First-principles data

At the r2SCAN on r2SCAN+rVV10 geometries level, a surface Mo atom (bonded to 10 Mo, and to N of the adsorbate; 0.1 Å above the adsorbate-free surface's top heavy atom; one of 2 alike) beside reacted Sn(NMe2)4 (split into C4H12N2Sn (on Mo) and 2 × C2H6N (on Mo)) on bare (110)-oriented molybdenum surface (coverage = 0.89/nm2) (remark: other products may be lower) shows a Bader charge of Mo (ground state) of 0.27 e and a Bader charge of Mo (with the core hole, counting its charge) of -0.19 e.